Task: estimate the DFT-PBEsol result for the (100) surface of Rb3AuSn4 (Pmmn) (10.6 Å film).
Answer: valence band maximum below the vacuum level 3.02 eV

Q: What does N12-SX give for the (110) surface of RaO (Fm-3m) (10.0 Å film)?
A: The valence band maximum below the vacuum level is 2.78 eV.

Task: estimate the DFT (r2SCAN) result for the (010) surface of monoclinic LaCO (C2/m) (t_film = 5.9 Å).
Answer: valence band maximum below the vacuum level 4.44 eV

Task: estimate the PBEsol+D3(BJ) result for the (100) surface of Ca2MgSe3 (Immm) (6.1 Å film).
Answer: valence band maximum below the vacuum level 4.13 eV

Task: estimate the hybrid DFT (HSE06) result for the (0001) surface of rhombohedral Cr3C2 (R-3c) (t_film = 6.8 Å).
Answer: valence band maximum below the vacuum level 6.35 eV

Task: estimate the DFT-PBEsol result for the (11-20) surface of Cd2Zn2S3Te (R3m) (10.1 Å film).
Answer: valence band maximum below the vacuum level 5.32 eV

Q: What does DFT-PBEsol give for the (010) surface of Bi2InS4Cl (C2/m) (5.8 Å film)?
A: The valence band maximum below the vacuum level is 5.54 eV.

Task: estimate the r2SCAN+rVV10 result for the (010) surface of monoclinic ReMn3O6 (P2_1/c) (t_film = 5.2 Å) (remark: not the ground state).
Answer: valence band maximum below the vacuum level 4.79 eV

Q: What does DFT (r2SCAN) give for the (110) surface of monoclinic ZnCaTeO5 (C2/c) (t_film = 10.1 Å)?
A: The valence band maximum below the vacuum level is 6.49 eV.

Task: estimate the hybrid DFT (HSE06) result for the (001) surface of RaCrS2 (P4/nmm) (9.1 Å film).
Answer: valence band maximum below the vacuum level 3.48 eV

Measurements on ZnTe (phase not stated) find an ionisation energy of 5.76 eV (photothreshold).
Q: What does rSCAN give for a 2D slab of rhombohedral ZnTe (R-3m) (layer count 3)?
A: The valence band maximum below the vacuum level is 5.36 eV.

Q: What does DFT (r2SCAN) give for the (010) surface of orthorhombic Pb4SrSe5 (Immm) (t_film = 12.2 Å)?
A: The valence band maximum below the vacuum level is 4.53 eV.

Q: What does DFT (r2SCAN) give for the (100) surface of triclinic TiCsSeS2 (P-1) (t_film = 10.8 Å)?
A: The valence band maximum below the vacuum level is 5.18 eV.

Task: estimate the hybrid DFT (HSE06) result for the (11-20) surface of rhombohedral ZnCaSbH (R3m) (t_film = 8.6 Å).
Answer: valence band maximum below the vacuum level 4.64 eV

Q: What does DFT (LDA) give for a sheet of InSbSe3 (remark: doubtful)?
A: The valence band maximum below the vacuum level is 5.45 eV.

Task: estimate the DFT (r2SCAN) result for the (110) surface of Cd2OTe (I-42d) (4.1 Å film).
Answer: valence band maximum below the vacuum level 5.91 eV